We ran r²SCAN+rVV10 on Au1 S2 Sc1 (R-3m, rhombohedral) and found that its lowest Γ-point optical vibrational wavenumber is 75 cm⁻¹ and its highest zone-centre vibrational frequency including the LO shift is 433 cm⁻¹.
We ran r2SCAN meta-GGA on PdRhO₂ delafossite and found that its ρ_ph(300 K) along the best-conducting direction (r2SCAN) is 9.02 uOhm cm, its ρ_max/ρ_min over crystal directions in r2SCAN is 259.58, its Ziman resistivity ρ_e-ph at T = 77 K (r²SCAN) is 2.56 uOhm cm, its temperature coefficient of the phonon-limited resistivity at 300 K in r2SCAN is 0.36 % per K, its Drude relaxation time at 300 K (r2SCAN) is 31.6 fs and its r2SCAN plasma frequency is 3.38 eV.
When Ca2 N1 Na2 (R-3m, rhombohedral) is calculated with optB86b-vdW, the density is 1.67 g/cm^3, the signed distance to the hull of all other phases (positive above) is 7 meV/atom and the density of states at the Fermi level is 0.38 per eV per atom.
When KRh2B2 (I4/mmm) (element: K) is calculated with PBEsol, harmonic, the lowest zone-centre optic phonon wavenumber calculated with PBEsol (negative when imaginary) is 78 cm⁻¹, the highest zone-centre vibrational frequency in PBEsol neglecting LO–TO splitting is 562 cm⁻¹, the lowest phonon frequency at cell-doubling q-points (PBEsol, negative if imaginary) is 30 cm⁻¹, the most negative imaginary-mode wavenumber calculated with the PBEsol functional (0 if none) is 0 cm⁻¹, the maximum lattice vibrational frequency at the PBEsol level is 714 cm⁻¹ and the mean vibrational frequency calculated with the PBEsol functional is 302 cm⁻¹.